According to r²SCAN+rVV10, a slab model of the monoclinic Hf0.5Zr0.5O2 (-111) surface (P21/c, free-standing, 6 cation layers) (Hf and Zr in alternate planes, with 2 H2O taken up on each face, doped with 1 Ge for Hf per 44 Å² cell, dopants in the middle layers) (remark: not checked against measurements) has an ECN_av(Ge) of 5.6, a mean germanium bond length ⟨d⟩ of 1.925 Å, a ⟨q_Bader⟩ of Ge of 2.50 e and a mean per-bond change in bond vector at large distances from the dopants of 0.04 Å.